First-principles data

MnTe (R-3m)
functional: DFT (PBEsol)
theoretical density: 6.682 g cm⁻³
mean nearest-neighbour distance: 2.831 angstrom
cell parameter a: 3.986 angstrom
lattice constant c: 9.890 angstrom
mean bond length between the Te site and its 6 nearest neighbours: 2.831 angstrom
expt.: MnTe (hexagonal, P63/mmc): density = 6 g/cm³ (298 K)

Li2Se2SbPS2 (Pm)
functional: r2SCAN meta-GGA
remark: doubtful: it includes the strain energy of another functional's geometry
ΔEf: -0.68 eV per atom

GeZrO3 (Pm-3m)
functional: HSE06 hybrid DFT
calculated min. direct gap: 2.847 eV
median energy of optical excitations: 6.130 eV

SiSSe (P2_1/c), +2% uniaxial deformation along [001]
functional: GLLB-SC
remark: doubtful
harmonic average of the effective mass of holes over crystal directions: 2.178 m0

RuTi2O6 (P312), using the TaTi2O6 cell parameters
functional: r2SCAN meta-GGA
electronic density of states near the Fermi level (within about 0.2 eV): 0.321 states/eV per atom
spin polarization near the Fermi level: -99.97 %
maximum site-projected spin moment: 1.400 μ_B

SnGe2O6 (P-31m)
functional: TASK
calculated bandgap: 3.19 eV

C16H11ITe (P1)
functional: r²SCAN+D3(BJ)
ΔEf: 0.03 eV per atom

Sr2OSe (P4/nmm)
functional: BEEF-vdW
ΔEf: -2.43 eV per atom

PuPt (R-3m)
functional: r2SCAN meta-GGA
remark: not the ground state; doubtful; without LO-TO splitting
maximum zone-center phonon frequency (no LO-TO splitting): 119 cm^-1

MoPt2Se4Te2 (Cm)
functional: BEEF-vdW
calculated bandgap: 0.00 eV

C5OsSe5 (C2/c), on the lattice of C5FeSe5
functional: rVV10
me*: 1.89 m0

Ti6AlPb (P-6m2)
functional: DFT (PBEsol)
remark: doubtful: the average over energy may be far from the value at the Fermi level itself, and can even change the other way
electronic density of states near the Fermi level (within about 0.2 eV): 0.904 states/eV per atom